Simulation summary

tantalum replacing one molybdenum atom 4.6 Å beneath the silicon-terminated (101̄1) face of hexagonal MoSi₂ by rev-vdW-DF2 -> d_min(Ta–Mo) 3.15 Å